* cuprite-type Ag2O: r²SCAN magnetization M 0.00 μB/atom
* Ni7Al (Fm-3m, no. 225): r²SCAN magnetization M 0.50 μB/atom